SiSbSe3, sheet; DFT-LDA; electron affinity 4.42 eV